Calculated properties

compound & symmetry & case & theory & remark & isotropic ¹¹⁹Sn hyperfine coupling a [MHz] & axial ¹¹⁹Sn hyperfine coupling b (A∥ = a + 2b) [MHz] \\
\hline
rutile SnO2 & P42/mnm & Co on Sn's site, charge +1, spin 1, about C2v symmetry, nucleus: Sn with 6 O at 2.03 to 2.28 Å, 3.92 Å from the atom with the most spin, mean of 2 alike & PBEsol on HSE06 geometries & the ground state is unsure; another electronic state than HSE06's; not a gapped ground state in this method; the isotropic part lacks core polarization & 38.5 & 1.05 \\